| formula | symmetry | system | functional | result |
|---|---|---|---|---|
| Zr<sub>6</sub>MnSn<sub>2</sub> | P-62m | neutral zirconium vacancy defect (14-fold site), 27-atom supercell | HSE06 | density of states within about 0.4 eV of the Fermi energy 0.689 states/eV per atom |
| Ti<sub>2</sub>CuAl<sub>3</sub> | R-3m | - | r²SCAN | density of states within about 0.4 eV of the Fermi energy 0.801 states/eV per atom |
| epsilon-Ti2N | P42/mnm | In substituting for Ti, 1 in 16 | PBEsol | density of states within about 0.4 eV of the Fermi energy 0.547 states/eV per atom |
| NiAu4Sn10 | R-3m | - | r²SCAN | density of states within about 0.4 eV of the Fermi energy 0.436 states/eV per atom |
| Hf<sub>2</sub>TaAu | P4/mmm | - | PBEsol | density of states within about 0.4 eV of the Fermi energy 0.947 states/eV per atom |
| Hf<sub>2</sub>V<sub>3</sub>Rh | R-3m | neutral rhodium antisite on the hafnium site, 24-atom supercell | LDA | density of states within about 0.4 eV of the Fermi energy 1.119 states/eV per atom |
| LaPd<sub>3</sub>In<sub>2</sub> | P6<sub>3</sub>/mmc | substitutional cadmium on the indium site, 25% Cd substitution | optB88-vdW | density of states within about 0.4 eV of the Fermi energy 0.530 states/eV per atom |
| Sc3Cu4Sn2 | P31m | - | r²SCAN | density of states within about 0.4 eV of the Fermi energy 0.544 states/eV per atom |
| Ba<sub>2</sub>Ca<sub>7</sub> | P-31m | substitutional hafnium on the calcium site (next to 6 Ba and 6 Ca), 14.3% Hf substitution | WC | density of states within about 0.4 eV of the Fermi energy 1.421 states/eV per atom |
| CoPd<sub>2</sub>Ni<sub>9</sub> | P4/mmm | neutral nickel vacancy defect (site 2 of 4), 48-atom supercell | PBEsol | density of states within about 0.4 eV of the Fermi energy 1.410 states/eV per atom; spin polarization P close to the Fermi level -63.07 %; max. atomic spin moment m<sub>s</sub> 1.835 μ_B |
| Ba<sub>2</sub>MgGa<sub>3</sub>Al<sub>4</sub> | P-4m2 | - | TASK | density of states within about 0.4 eV of the Fermi energy 0.207 states/eV per atom |
| IrCo<sub>3</sub>Si<sub>2</sub> | Pmc2<sub>1</sub> | neutral oxygen interstitial, 24-atom supercell | r2SCAN+rVV10 | density of states within about 0.4 eV of the Fermi energy 0.564 states/eV per atom; spin polarization P close to the Fermi level -27.87 %; net μ<sub>spin</sub> per cell 10.37 μ_B; max. atomic spin moment m<sub>s</sub> 1.379 μ_B |
| CaLa<sub>2</sub>InO | P4/mmm | - | r²SCAN | density of states within about 0.4 eV of the Fermi energy 0.546 states/eV per atom |
| Sc3Ir6Al2Ga19 | C2 | close pair | PBEsol | density of states within about 0.4 eV of the Fermi energy 0.419 states/eV per atom |
| W2TiSi2C5 | R3m | Ge substituting for Si (site 2 of 2), 1 in 8 | PBEsol | density of states within about 0.4 eV of the Fermi energy 0.397 states/eV per atom |
| Ca2MnAlO5 | Ima2 | - | optPBE-vdW | density of states within about 0.4 eV of the Fermi energy 0.088 states/eV per atom; spin polarization P close to the Fermi level 82.74 %; max. atomic spin moment m<sub>s</sub> 3.581 μ_B |